Calculated properties

ZrTiZn₄Al₁₀ in P1̄
functional: PBEsol
volume per atom: 16 Å3/atom

Lu₂ZrO₅ (110) surface in Cmcm, d_slab = 7.6 Å
functional: HISS+SOC
theoretical energy gap: 5.8 eV